DFT results

Bi1 Nb1 O4 in Cmc2_1, no. 36 by r2SCAN meta-GGA -> quadrupole coupling size (Nb) 34.5 MHz, highest NQR line (Nb) 5.68 MHz
La2 Mg1 Pt3 Sn4 in P-4m2, no. 115 by r2SCAN meta-GGA -> quadrupole coupling size (Mg) 3.84 MHz, highest NQR line (Mg) 1.15 MHz
CaLa2S2F4 in I4/mmm by r2SCAN meta-GGA -> quadrupole coupling size (La) 15.1 MHz, highest NQR line (La) 3.24 MHz, field gradient Vzz (S) -2.11 ×10²¹ V/m², field gradient's asymmetry (S) 0.00, quadrupole coupling size (S) 3.53 MHz, highest NQR line (S) 1.77 MHz
Ba1 Ge2 Li1 Pd2 in P-3m1, no. 164 by r2SCAN meta-GGA -> quadrupole coupling size (Ba) 28.8 MHz, highest NQR line (Ba) 14.4 MHz, field gradient Vzz (Pd) 2.64 ×10²¹ V/m², field gradient's asymmetry (Pd) 0.00, quadrupole coupling size (Pd) 42.2 MHz, highest NQR line (Pd) 12.7 MHz
Ga2 Mn1 Sc3 in Cmmm, no. 65 by r2SCAN meta-GGA -> quadrupole coupling size (Ga) 5.60 MHz, highest NQR line (Ga) 2.89 MHz
BaSbSe2F in P4/nmm by r²SCAN+rVV10 -> quadrupole coupling size (Sb) 265 MHz, highest NQR line (Sb) 79.4 MHz, field gradient Vzz (F) 1.03 ×10²¹ V/m², field gradient's asymmetry (F) 0.00
Au1 Ni1 Rh1 Zn3 Zr3 in P-6, no. 174 by r2SCAN meta-GGA -> quadrupole coupling size (Zn) 7.60 MHz, highest NQR line (Zn) 2.03 MHz
I1 O4 Pb1 W1 in C2/m, no. 12 by r²SCAN+rVV10 -> quadrupole coupling size (I) 2391 MHz, highest NQR line (I) 717 MHz
La2MgCu3Zn4 in P-4m2 by r2SCAN meta-GGA -> quadrupole coupling size (Mg) 4.65 MHz, highest NQR line (Mg) 1.39 MHz
Ni2AuGa2 in P4/mbm by r2SCAN meta-GGA -> quadrupole coupling size (Ga) 29.0 MHz, highest NQR line (Ga) 16.4 MHz
Cu2 Ga1 Pd8 in C2/m, no. 12 by r2SCAN meta-GGA -> quadrupole coupling size (Ga) 6.48 MHz, highest NQR line (Ga) 3.39 MHz
Cs2 O12 Sc1 U3 in R-3m, no. 166 by r2SCAN meta-GGA -> quadrupole coupling size (Sc) 5.35 MHz, highest NQR line (Sc) 1.15 MHz
CeNiScSe3 in Cmcm by r2SCAN meta-GGA -> quadrupole coupling size (Sc) 7.24 MHz, highest NQR line (Sc) 1.50 MHz
As1 Cd1 Li1 S4 in I-4, no. 82 by r²SCAN+rVV10 -> quadrupole coupling size (S) 34.9 MHz, highest NQR line (S) 17.9 MHz
Hf1 Mg1 N4 Nb2 in P2/m, no. 10 by r2SCAN meta-GGA -> quadrupole coupling size (Hf) 287 MHz, highest NQR line (Hf) 58.7 MHz
Co1 Cr2 Te4 in C2/m, no. 12 by r2SCAN meta-GGA -> quadrupole coupling size (Cr) 1.13 MHz, highest NQR line (Cr) 0.567 MHz
Al5 Ni1 Sc1 in P4/mmm, no. 123 by r2SCAN meta-GGA -> quadrupole coupling size (Ni) 1.31 MHz, highest NQR line (Ni) 0.656 MHz
Co1 In2 Ir1 La6 in I4/mmm, no. 139 by r2SCAN meta-GGA -> quadrupole coupling size (In) 18.6 MHz, highest NQR line (In) 3.10 MHz
Cs1 Np1 Te3 Zn1 in Cmcm, no. 63 by r²SCAN+rVV10 -> quadrupole coupling size (Zn) 9.40 MHz, highest NQR line (Zn) 2.72 MHz
Ca1 Fe1 La2 Mg1 in P4/mmm, no. 123 by r2SCAN meta-GGA -> quadrupole coupling size (La) 35.3 MHz, highest NQR line (La) 7.15 MHz, field gradient Vzz (Mg) -2.85 ×10²¹ V/m², field gradient's asymmetry (Mg) 0.00, quadrupole coupling size (Mg) 13.7 MHz, highest NQR line (Mg) 4.12 MHz
Mo1 O12 P3 Ti1 in R3c, no. 161 by r²SCAN+U -> quadrupole coupling size (Mo) 8.62 MHz, highest NQR line (Mo) 2.59 MHz, field gradient Vzz (P) -2.08 ×10²¹ V/m², field gradient's asymmetry (P) 0.28
RbBiCdTe3 in P21/m by r²SCAN+rVV10 -> quadrupole coupling size (Bi) 110 MHz, highest NQR line (Bi) 18.3 MHz, field gradient Vzz (Cd) -3.30 ×10²¹ V/m², field gradient's asymmetry (Cd) 0.50
TmZrSb in I4/mmm by r2SCAN meta-GGA -> quadrupole coupling size (Sb) 23.3 MHz, highest NQR line (Sb) 7.00 MHz
C6H16Cl4MnN2 in P2_1/m, no. 11 by r²SCAN+rVV10 -> quadrupole coupling size (Mn) 19.1 MHz, highest NQR line (Mn) 5.25 MHz